Simulation summary

C (Fd-3m), Fe on C's site by r²SCAN => unpaired-spin count for q = +1 1, unpaired-spin count for q = 0 0.0, unpaired-spin count for q = -1 1, μ_Fe in the PAW sphere at defect charge state q = +1 1.03 μ_B, μ_Fe in the PAW sphere at defect charge state q = -1 0.62 μ_B
3C-SiC (No. 216), interstitial manganese (Mn_i) by r²SCAN (remark: a lower state may be missing) => unpaired-spin count for q = +2 5, unpaired-spin count for q = +1 0.0, μ_Mn in the PAW sphere at defect charge state q = +2 3.23 μ_B
rutile (TiO2), substitutional fluorine impurity at the oxygen site (FO) by r²SCAN => unpaired-spin count for q = +1 0.0, unpaired-spin count for q = 0 1
2H-WSe2 (P63/mmc), vanadium (V, which isn't a vacancy) on W's site by r2SCAN+rVV10 => unpaired-spin count for q = 0 1, unpaired-spin count for q = -1 0.0, μ_V in the PAW sphere at defect charge state q = 0 0.45 μ_B
h-BN (No. 194), substitutional rhodium impurity at the boron site (RhB) by r2SCAN+rVV10 (remark: the spin is unsure) => unpaired-spin count for q = +2 0.0, unpaired-spin count for q = +1 1, unpaired-spin count for q = 0 0.0, unpaired-spin count for q = -1 1, unpaired-spin count for q = -3 1, μ_Rh in the PAW sphere at defect charge state q = +1 0.53 μ_B
zinc blende AlAs, interstitial nitrogen (N_i) by r²SCAN (remark: the spin is unsure; a lower state may be missing) => unpaired-spin count for q = +1 0.0, unpaired-spin count for q = 0 1, unpaired-spin count for q = -1 0.0, unpaired-spin count for q = -3 0.0, μ_N in the PAW sphere at defect charge state q = 0 0.07 μ_B
wurtzite GaN, substitutional cadmium impurity at the gallium site (CdGa) by r²SCAN => unpaired-spin count for q = 0 1, unpaired-spin count for q = -1 0.0, μ_Cd in the PAW sphere at defect charge state q = 0 0.04 μ_B
zinc blende Ge0.5Si0.5, interstitial chromium (Cr_i) by r²SCAN (remark: a lower state may be missing) => unpaired-spin count for q = +1 5, unpaired-spin count for q = 0 4, μ_Cr in the PAW sphere at defect charge state q = +1 3.44 μ_B, μ_Cr in the PAW sphere at defect charge state q = 0 3.11 μ_B
bixbyite In2O3 (No. 206), interstitial tungsten (W_i) by r²SCAN (remark: the spin is unsure; a lower state may be missing) => unpaired-spin count for q = +6 0.0, unpaired-spin count for q = +5 1, unpaired-spin count for q = +4 0.0
trigonal Te (P3121), C on Te's site by r2SCAN+rVV10 => unpaired-spin count for q = 0 0.0, unpaired-spin count for q = -1 1, unpaired-spin count for q = -2 0.0, μ_C in the PAW sphere at defect charge state q = -1 0.14 μ_B
t-ZrO2, substitutional rhenium impurity at the zirconium site (ReZr) by r²SCAN (remark: the spin is unsure) => unpaired-spin count for q = +3 0.0, unpaired-spin count for q = +2 1, unpaired-spin count for q = +1 2, unpaired-spin count for q = 0 1, unpaired-spin count for q = -1 0.0, μ_Re in the PAW sphere at defect charge state q = +2 0.79 μ_B
ceria (CeO2) (Fm-3m), interstitial C by r²SCAN (remark: the spin is unsure; a lower state may be missing) => unpaired-spin count for q = +4 0.0, unpaired-spin count for q = +3 1, unpaired-spin count for q = +2 0.0, unpaired-spin count for q = 0 0.0
α-quartz GeO2, substitutional boron impurity at the germanium site (BGe) by r²SCAN => unpaired-spin count for q = +1 0.0, unpaired-spin count for q = 0 1, unpaired-spin count for q = -1 0.0
alpha-Al2O3, interstitial molybdenum (Mo_i) by r²SCAN (remark: the spin is unsure; a lower state may be missing) => unpaired-spin count for q = +6 0.0, unpaired-spin count for q = +2 2, unpaired-spin count for q = +1 1, unpaired-spin count for q = 0 0.0, unpaired-spin count for q = -4 0.0, μ_Mo in the PAW sphere at defect charge state q = +2 1.67 μ_B
t-HfO2, interstitial titanium (Ti_i) by r²SCAN (remark: the spin is unsure; a lower state may be missing) => unpaired-spin count for q = +4 0.0, unpaired-spin count for q = +3 1, unpaired-spin count for q = +2 2, unpaired-spin count for q = +1 1, unpaired-spin count for q = 0 0.0, μ_Ti in the PAW sphere at defect charge state q = +3 0.69 μ_B
ZrSiO4 (I41/amd), interstitial Na by r²SCAN (remark: a lower state may be missing) => unpaired-spin count for q = +1 0.0, unpaired-spin count for q = 0 1, μ_Na in the PAW sphere at defect charge state q = 0 0.01 μ_B
2H-MoS2, interstitial cobalt (Co_i) by r2SCAN+rVV10 (remark: a lower state may be missing) => unpaired-spin count for q = +1 2, unpaired-spin count for q = 0 1, unpaired-spin count for q = -1 0.0, μ_Co in the PAW sphere at defect charge state q = +1 1.61 μ_B, μ_Co in the PAW sphere at defect charge state q = 0 0.80 μ_B